1. CsTiF$_{4}$ (P4/nmm): r²SCAN+U per-atom electron population of the occupied Cs(5p) states 6.0, cesium 5p band centre (filled states only, valence band top at zero) -8.44 eV, per-atom electron population of the occupied Ti(3d) states 2.0, titanium 3d band centre (filled states only, valence band top at zero) -3.49 eV, per-atom electron population of the occupied F(2p) states 5.7, fluorine 2p band centre (filled states only, valence band top at zero) -5.49 eV
2. CuInZrSe3 (Cmcm): DFT (r2SCAN) electron DOS effective mass 1.1 mₑ, effective conduction band density of states (300 K) 2.7e+19 cm⁻³, energy of the next conduction band above the lowest one 0.00 eV, hole effective mass m$_{p}$* 0.38 mₑ, m$_{dh}$* 0.41 mₑ, valence-band effective DOS at 300 K 6.6e+18 cm⁻³
3. rubidium pentasulfide (P2$_{1}$2$_{1}$2$_{1}$): r²SCAN+rVV10 shifted to the HSE06 gap direct-transition absorption onset at α = 1 × 10⁴ cm⁻¹ 2.82 eV, calculated onset–gap separation (E$_{onset}$ − E$_{gap}$) 0.09 eV, direct-transition absorption onset at α = 10 × 10⁴ cm⁻¹ 3.13 eV, absorption coefficient at 589 nm from direct transitions 0.00 per μm, theoretical maximum power conversion efficiency of a 0.5 μm thick solar cell from direct absorption 6.6 %
4. Ba$_{6}$PtAu$_{2}$Zn (R3): DFT (r2SCAN) density of states at the Fermi level with spin-orbit coupling 0.66 per eV per atom